Simulation summary

- CaCrO4 in I41/amd: r²SCAN G-modulus 31 GPa, Young's modulus E 82 GPa
- Hg2CdTe2S in Cmc21: r²SCAN+rVV10 phonon thermal conductivity κ$_{ph}$ in the direction where it is highest, from the Boltzmann equation with r2SCAN at room temperature 0.51 W/m·K
- orthorhombic LiTaNb$_{2}$ in Cmmm, #65: r²SCAN G-modulus 31 GPa, Young's modulus E 83 GPa
- monoclinic Ca$_{2}$Si$_{3}$O$_{8}$ in C2/m, #12: DD-RSH-CAM computed E$_{g}$ 8.33 eV
- pyrochlore lanthanum hafnium oxide in Fd-3m, #227: G₀W₀@r²SCAN, with spin-orbit coupling where it matters, at 300 K valence-band density of states mass from G₀W₀ 2.87 mₑ
- cubic ordered In$_{1.5}$Al$_{0.5}$O$_{3}$ in Ia-3, #206: r²SCAN G-modulus 79 GPa, Young's modulus E 208 GPa
- antiperovskite TlTi3N: r²SCAN heat of formation -0.87 eV atom⁻¹
- SrPd4Si2 in Cmmm: r²SCAN heat of formation -0.67 eV atom⁻¹
- α-CoV2O6 in C2/m: harmonic phonons in HSE06 (with PBEsol+U's Born charges) ⟨ω$_{ph}$⟩ (HSE06) 406 cm^-1, zero-point vibrational energy calculated with HSE06 75.4 meV/atom, lowest phonon frequency at cell-doubling wavevectors (HSE06, negative if imaginary) 36 cm^-1, highest HSE06 phonon frequency 1073 cm^-1, O mean force constant ⟨F⟩ from HSE06 268 N/m, average O phonon frequency (HSE06) 444 cm^-1
- orthorhombic Ag$_{2}$HgSiS$_{4}$ in Pna2$_{1}$, #33: HSE06 computed E$_{g}$ 1.97 eV
- orthorhombic CaMnSnO$_{4}$ in Imma, #74: r²SCAN+U density 4.87 g/cm^3, signed distance to the hull of all other phases (positive above) 76 meV/atom
- BaSm2PtO5 in P4/mbm: HSE06 (remark: 4f levels left out) computed minimum direct band gap 4.02 eV, computed E$_{g}$ (with SOC) 3.75 eV
- cubic ordered Mg$_{0.75}$Hg$_{0.25}$S in P-43m, #215: r²SCAN with independent particles and HSE06's gap, where absorption reaches 1 per μm threshold energy hν for an absorption coefficient of 1 per micron 3.01 eV
- rhombohedral Y$_{6}$C$_{3}$Te$_{2}$ in R-3m, #166: r²SCAN (remark: the magnetic order is undecided) maximum local magnetic moment 0.02 Bohr magnetons, net magnetization 0.02 T, spin polarization ratio at the Fermi energy (absolute value) 10 %
- cubic SrCu$_{2}$Ga in Fm-3m, #225: r²SCAN, from the Fermi surface mean intraband plasma frequency 5.84 eV
- MgZnS2 in Pna21, temperature: 300, grain: 20: r²SCAN c-axis phonon thermal conductivity κ$_{ph}$ at room temperature (Boltzmann transport equation, r²SCAN meta-GGA) 13.74 W/m·K